Computed values

At the DD-PBE0 on HSE06 geometries level, a Nb atom occupying a Hf lattice site paired with a missing O atom (Nb_Hf–v_O) in monoclinic hafnium oxide (charge -3, spin 1, on the O site with 3 Hf at a mean 2.08 Å, about C1 symmetry, nucleus: Hf with 7 O at 2.04 to 2.26 Å, 3.85 Å from the atom with the most spin) (remark: hardly checked against measurements for such a metal; the ground state is unsure; the isotropic part lacks core polarization) shows an isotropic hyperfine coupling constant of ¹⁷⁷Hf of 4.89 MHz and a ¹⁷⁷Hf anisotropic hyperfine parameter b (A∥ = a + 2b) of 0.21 MHz. At the PBEsol level, the band of the umbrella of CH3 bonded to Si (3 modes per cell) at the reacting site after the step Hf-O-H* + SiMe3(NMe2) → Hf-O-SiMe3* + HNMe2 (earlier: HfCl4 binds at O-H and loses Cl as HCl, then H2O replaces the grafted group's Cl with OH, releasing HCl (three times)) on α-cristobalite SiO2(101) with 4.9 single silanols per nm² (1.6 nm² cell) (remark: such values missed their lab check in r2SCAN+rVV10; another conformer than in r2SCAN+rVV10; the product may have lower forms) shows a harmonic vibrational frequency (intensity-weighted average) of 1210 1/cm.